With DFT-PBE, we obtain for a neutral vacancy on the sulfur sublattice (VS) in Pb2SSe (P4/mmm) (calculated in a cell of 32 atoms) a calculated electronic gap between occupied and empty levels of 0.000 eV.
With HSEsol, we obtain for a neutral O vacancy (site 1 of 5) in TaNbO5 (Immm) (42-atom cell) (remark: doubtful: the moment doesn't fit the electron count, so bands are partly filled on this k-mesh) a calculated widest gap in the density of states around E_F of 3.001 eV, a calculated electronic gap between occupied and empty levels of 0.000 eV, a total spin moment per cell of 1.51 Bohr magnetons and a max. atomic spin moment m_s of 0.201 Bohr magnetons.
With DFT-HSE06, we obtain for sulfur at the phosphorus position (SP) in schreibersite (Fe3P) (S doping level: 12.5%) a total spin moment per cell of 64.4 Bohr magnetons and a max. atomic spin moment m_s of 3.082 Bohr magnetons.
With r2SCAN+D4, we obtain for a neutral vacancy on the cadmium sublattice (VCd) (next to 3 S and 1 Te) in Cd2MgZnS3Te (Pm) (calculated in a cell of 32 atoms) (remark: doubtful: the moment doesn't fit the electron count, so bands are partly filled on this k-mesh) a calculated widest gap in the density of states around E_F of 1.752 eV and a calculated electronic gap between occupied and empty levels of 0.000 eV.
With rev-vdW-DF2, we obtain for the (001) surface of rock-salt TiN (Fm-3m) (10.4 Å film) a vacuum work function of 3.13 eV. In the lab, TiN (Fm-3m) shows a work function of 3.74 eV (approximate value).
Calculations on P substituting for Si in CsCl-type RuSi (Pm-3m) (1 in 16) with DFT-PBEsol yield a substitution energy of 0.90 eV.
With PBE+D3(BJ), we obtain for antimony at the selenium position (SbSe) in Mo2S3Se (P3m1) (on 1 of 4 sublattice sites) a unit cell dimension a of 3.179 Å, a c-axis lattice parameter of 12.34 Å, an average nearest-neighbor distance at the 3-coordinate dopant site of 2.773 Å and a volume change per atom of 0.874 %.
With PBE+D3(BJ), we obtain for a sheet of 1T-PtSe2 (P-3m1) (2 layers) a cleaving energy of 0.72 J m⁻².
With revTPSS, we obtain for a neutral vacancy on the aluminum sublattice (VAl) (site 4 of 4) in Ti2NbAl9 (P-1) (calculated in a cell of 24 atoms) a density of states N(E) averaged over approximately E_F ± 0.4 eV of 0.520 states/eV per atom.
With DFT-PBE, we obtain for the (11-20) surface of YLuSe2F2 (R-3m) (6.1 Å film) a calculated bandgap of 1.93 eV.
With PBE0, we obtain for a neutral antimony-on-gallium antisite defect (SbGa) in cubic GaSb (calculated in a cell of 32 atoms) (remark: doubtful) a total spin moment per cell of 0.000 Bohr magnetons.
Calculations on a neutral vacancy on the tin sublattice (VSn) (site 6 of 7) in Sn7Si (P3m1) (32-atom supercell, Si-rich conditions) with DFT-r2SCAN (remark: doubtful) yield an energy of formation of 1.92 eV.